First-principles data

Mg4Al6Te13 (space group I-43m, No. 217) was studied in r2SCAN+rVV10, where its ΔEf equals -0.6 eV/atom. Y4Hf3N8 (space group P4132, No. 213) was studied in HSE06, where its magnetization M equals 0.0 μ_B/atom. Within r2SCAN, a (100)-oriented KSH surface (space group P21/m, No. 11) is found to have an ionization energy of 4.8 eV. Within r2SCAN+rVV10, a (001)-oriented TiSnMoO7 surface (space group P21/c, No. 14) is found to have an ionization energy (IE) calculated with a semilocal XC functional of 8.49 eV and a semilocal EA of 6.65 eV. AgGa2O3(OH) (space group Pmn21, No. 31) was studied in HSE06, where its calculated minimum vertical gap between the valence and conduction bands equals 2.98 eV and its calculated band gap with SOC equals 2.85 eV. Ga31SbAs8P24 (space group R3m, No. 160) was studied in r2SCANh, where its calculated energy gap equals 0.9 eV. NaTe2 (space group I4/mcm, No. 140) was studied in r2SCAN, where its calculated energy gap equals 0.0 eV. Sr2Ta2O7 (space group Cmc21, No. 36) was studied in r2SCAN, where its ΔEf equals -3.3 eV/atom. Within r2SCAN, a (20-21)-oriented TiS surface (space group P-6m2, No. 187) is found to have a surface energy of 1.7 J m-2. Within r2SCAN, Na15Mg4Al7Sn4O30 (space group P1) is found to have a compression modulus of 72 GPa. La2MgZrO6 (space group P21/c) was studied in r2SCAN, of the electrons alone, at long wavelengths, where its birefringence Δn equals 0.045 and its n equals 2.096. Li2BeGeS4 (space group I-4, No. 82) was studied in r2SCAN, where its interband spacing to the next-higher band at the electron band edge equals 1.00 eV, its minimum VB1–VB2 splitting over states near the VBM equals 0.19 eV, its lowest hole effective mass in any crystal direction equals 0.68 mₑ, its largest principal effective mass of holes equals 1.02 mₑ, its energy separation between the VBM and the opposite-spin valence band edge equals 0.00 eV and its separation ΔE between the top valence band and the next lower band at the hole band edge equals 0.25 eV. ZnGaIO6 (space group P312, No. 149) was studied in r2SCAN+rVV10, where its density equals 6.55 g/cm³, its decomposition energy (negative if stable) equals 101 meV atom⁻¹ and its cohesive energy per atom equals 3.64 eV/atom. Sn(SO4)2 (space group P21/c, No. 14) (carriers: electrons) was studied in HSE06, where its smallest HSE06 direct gap between the first and second conduction bands near the band edge (up to 5 eV) equals 2.49 eV. Within r2SCAN+rVV10, Ba2BiScO6 (space group Fm-3m, No. 225) is found to have a density of 7.11 g/cm³, a decomposition energy (negative if stable) of -113 meV atom⁻¹ and a cohesive energy per atom of 5.59 eV/atom. Within r2SCAN+rVV10, Ba5Ge3O (space group P4/ncc) (remark: the magnetic order is undecided) is found to have a maximum local moment m_max of 0.12 Bohr magnetons, a magnetization of 0.06 T and a modulus of the electron spin polarization P(EF) of 15 %.